Calculated properties

[r2SCAN+rVV10] Ta7Ru6B8 (space group P6/m), (21-31) surface: surface energy σ = 3.44 J/m²
[r2SCAN] GaBP₂ (space group No. 122): K0 = 121 GPa
[r2SCAN+rVV10] Al₂TeSe₂ (space group No. 166): total magnetic moment per atom = 0.00 Bohr magnetons per atom
[r2SCAN] LiIr4Al3 (space group I4/mmm), (114) surface: surface energy σ = 2.46 J/m²
[HSE06+D3] Mg₂TeBr₂ (space group No. 166): calculated band gap = 2.17 eV
[G0W0 from r2SCAN (with r2SCAN's spin-orbit coupling added)] ordered ZnSe₀.₇₅S₀.₂₅ (space group No. 25): calculated Eg^dir (G0W0+SOC) = 2.83 eV, calculated G0W0+SOC direct–fundamental gap difference = 0.00 eV
[r2SCAN] Mn3CoSi4 (space group R3): maximum on-site magnetic moment = 2.10 μB, saturation magnetization = 0.79 T, absolute spin polarisation at the Fermi level = 58 %, min(E_non-FM) − EFM = 34 meV per magnetic atom
[r2SCAN] VMoC (vanadium molybdenum carbide) (space group No. 156): total magnetic moment per atom = 0.00 Bohr magnetons per atom